Computed values

Al₃La₂Pt [R3̄m, #166], at 0.5 GPa by r2SCAN -> frequency of the lowest Γ-point optical mode (negative values denote imaginary frequencies) 82.79 cm^-1
AlAsGa₂Sb₂ [P3m1, #156], in the unit cell of Ga₂AlPSb₂ by r2SCAN -> frequency of the lowest Γ-point optical mode (negative values denote imaginary frequencies) 45.52 cm^-1
LuZrSbO6 [P312] by vdW-DF2 -> frequency of the lowest Γ-point optical mode (negative values denote imaginary frequencies) 83.69 cm^-1
Nb6WAl [Cmmm] by HSE06 -> frequency of the lowest Γ-point optical mode (negative values denote imaginary frequencies) 131.8 cm^-1
Hg2Zn2Se3Te [C2] by MACE-MPA-0 (machine-learned potential) -> frequency of the lowest Γ-point optical mode (negative values denote imaginary frequencies) 27.30 cm^-1
Br₄O₄Sc₃V [Fmm2, #42], at 1.5 GPa by CHGNet 0.3.0+D3(BJ) (machine-learned potential) -> frequency of the lowest Γ-point optical mode (negative values denote imaginary frequencies) 23.40 cm^-1
Ni2Zn2Ge [P-3m1] by PET-OMat-S (machine-learned potential) -> frequency of the lowest Γ-point optical mode (negative values denote imaginary frequencies) 105.4 cm^-1
Cl₆PdTl₂ [Fm3̄m, #225] by BLYP -> frequency of the lowest Γ-point optical mode (negative values denote imaginary frequencies) 13.33 cm^-1